First-principles data

[r2SCAN] Ba2In2O5 (Pmm2): cV(298 K) = 0.332 J/(g K)
[r2SCAN] ZnZrNb2O8 (P2): cV(298 K) = 0.484 J/(g K)